DFT results

## monoclinic HfTi₃O₈ (space group Cm)
GFN1-xTB (tight binding) results
effective mass of electrons: 2.10 m0

## rhombohedral Mg₆S₄TeSe (space group R3)
GLLB-SC results
effective mass of electrons: 0.29 m0